Calculated properties

compound & symmetry & theory & remark & energy of mixing from Al and In in the Fm-3m structure [meV/atom] \\
\hline
AlIn3 & Pm-3m & DFT-PBEsol & doubtful: it includes the strain energy of another functional's geometry & 111.7 \\